1. Ni (space group Fm-3m, No. 225), B-steps, running along a close-packed direction with triangular microfacets, on the (111) surface, obtained from the unreconstructed stepped (331) surface with single-layer steps and 5.0 Å terraces: GGA-PBEsol (remark: the same calculation in r2SCAN+rVV10 missed its lab check) step formation energy E_step per unit cell along the step 425 meV, step line energy 173.7 meV/Å
2. Rh (space group Fm-3m, No. 225), [1-10] step on the (110) surface, obtained from the unreconstructed stepped (3 3 -1) surface with single-layer steps and 5.7 Å terraces: r2SCAN+rVV10 on rescaled PBEsol geometries (remark: this method missed its lab check; not converged with the slab's thickness or the k-mesh; run without spin, though a magnetic state lies lower) step formation energy E_step per unit cell along the step 19 meV, step line energy 7.0 meV/Å